Computed values

[HSE06 hybrid DFT] MgCd₄BeS₃Te₃ (No. 8) (remark: doubtful: it includes the strain energy of another functional's geometry): energy relative to the composition-weighted average of Cd₅BeS₃Te₃ and Mg₅BeS₃Te₃ in their Cm forms = 1.746 meV per atom